Computed values

Calculations on PrCoSi (space group P4/nmm) with HISS (remark: doubtful: the cells may be in different spin or electronic states, so their differences needn't come from the stated change) yield a density of states within about 0.2 eV of the Fermi level of 0.449 states/eV per atom and a spin polarisation near the Fermi level of 67.85 %.

With PBEsol+SOC, we obtain for MnFeSi2 (space group Fm-3m) a density of states within about 0.2 eV of the Fermi level of 0.766 states/eV per atom.

With r2SCAN, we obtain for FePd6Ni2 (space group Fmmm) (+2.4% biaxial strain in the (001) plane, other dimensions held) a density of states within about 0.2 eV of the Fermi level of 0.688 states/eV per atom, a spin polarisation near the Fermi level of -60.78 % and a largest spin moment on one atom of 3.465 μB.

With r²SCAN+SOC, we obtain for BaAg2Ge3 (space group P6/mmm) (on the lattice of BaAg2Sn3) a density of states within about 0.2 eV of the Fermi level of 0.433 states/eV per atom.

Calculations on V4CrCo3 (space group P4/mmm) (+2% biaxial strain in the (001) plane, other dimensions held) with PBEsol yield a density of states within about 0.2 eV of the Fermi level of 0.990 states/eV per atom, a spin polarisation near the Fermi level of 55.76 %, a largest spin moment on one atom of 1.227 μB and a mean in-plane stress, positive in tension of 9.410 GPa.

With MS-PBEl, we obtain for Lu2NiIrAl4 (space group Amm2) (+3% biaxial strain in the (010) plane, other dimensions held) a density of states within about 0.2 eV of the Fermi level of 0.494 states/eV per atom.

With PBEsol, we obtain for La2Ga2In2O (space group I4/mmm) a density of states within about 0.2 eV of the Fermi level of 0.610 states/eV per atom, a shear modulus (Hill average) of 24.94 GPa, a Young's modulus (Hill average) of 64.05 GPa, an elastic constant C11 of 74.11 GPa, an elastic constant C12 of 37.12 GPa and an elastic constant C13 of 28.32 GPa.

With r2SCAN, we obtain for LaFeGa3 (space group I4mm) a density of states within about 0.2 eV of the Fermi level of 0.469 states/eV per atom, a spin polarisation near the Fermi level of -35.11 % and a largest spin moment on one atom of 2.712 μB.